First-principles data

compound; symmetry; system; functional; result
trigonal carborundum (SiC); P3m1; +1.5% isotropic strain within the (11-20) plane; HSE06 hybrid DFT; wavenumber of the lowest-lying optical phonon at the Brillouin zone centre (negative if imaginary) 169.2 cm^-1
CdNi2Ga; P4/mmm; -; GGA-PBEsol; "wavenumber of the lowest-lying optical phonon at the Brillouin zone centre (negative if imaginary) 110.8 cm^-1; phonon-limited in-plane resistivity ρ_ab at 300 K 8.309 μΩ·cm; 300 K lattice-scattering resistivity along c 7.774 μΩ·cm; λ_ep 0.270; electron MFP at 300 K 11.66 nm"
trigonal In2CdNi9; P-3m1; keeping the Pt9CdIn2 lattice; GGA-PBEsol; wavenumber of the lowest-lying optical phonon at the Brillouin zone centre (negative if imaginary) -62.65 cm^-1
orthorhombic PbCdGeO4; Pmc21; -; GGA-PBEsol; wavenumber of the lowest-lying optical phonon at the Brillouin zone centre (negative if imaginary) 54.62 cm^-1
MoMnFeAl; P4mm; +2.4% biaxial strain in the (100) plane; HSE06 hybrid DFT; wavenumber of the lowest-lying optical phonon at the Brillouin zone centre (negative if imaginary) 166.0 cm^-1
trigonal HfSeTe; P3m1; -; rVV10; wavenumber of the lowest-lying optical phonon at the Brillouin zone centre (negative if imaginary) 17.26 cm^-1
tetragonal PtCoCa2N; P4/mmm; -; PET-OMat-S (machine-learned potential); wavenumber of the lowest-lying optical phonon at the Brillouin zone centre (negative if imaginary) 55.04 cm^-1
hexagonal TaLuP2; P63/mmc; -; r2SCAN meta-GGA; wavenumber of the lowest-lying optical phonon at the Brillouin zone centre (negative if imaginary) 71.53 cm^-1
orthorhombic HfLiNO; Pmmn; -; SevenNet-l3i5+D3(BJ) (machine-learned potential); wavenumber of the lowest-lying optical phonon at the Brillouin zone centre (negative if imaginary) 84.50 cm^-1
tetragonal tetrachloromethane (CCl4); I-42m; -; DFT-LDA; wavenumber of the lowest-lying optical phonon at the Brillouin zone centre (negative if imaginary) 54.15 cm^-1
Al4GaN5; Immm; -; r2SCAN meta-GGA; wavenumber of the lowest-lying optical phonon at the Brillouin zone centre (negative if imaginary) 172.3 cm^-1
tetragonal Ir3Ti2Sr; P4/mmm; keeping the LaTi2Ir3 lattice; HSE06 hybrid DFT; wavenumber of the lowest-lying optical phonon at the Brillouin zone centre (negative if imaginary) 65.52 cm^-1
Z phase (CrNbN); -; under +1.5% shear between [100] and [001]; SevenNet-0 (machine-learned potential); wavenumber of the lowest-lying optical phonon at the Brillouin zone centre (negative if imaginary) 76.97 cm^-1
orthorhombic VRb2I3F; Immm; -; r2SCAN meta-GGA; wavenumber of the lowest-lying optical phonon at the Brillouin zone centre (negative if imaginary) 32.38 cm^-1
rhombohedral Rb2CsPF6; R3; -; SevenNet-0 (machine-learned potential); wavenumber of the lowest-lying optical phonon at the Brillouin zone centre (negative if imaginary) 52.85 cm^-1
orthorhombic Al3InPAs3; Pmm2; pressurized to 8 GPa; r2SCAN meta-GGA; "wavenumber of the lowest-lying optical phonon at the Brillouin zone centre (negative if imaginary) 51.53 cm^-1; relative permittivity ε_r (electronic contribution, averaged over directions) 8.367; zero-frequency electronic refractive index (directional average) 2.893"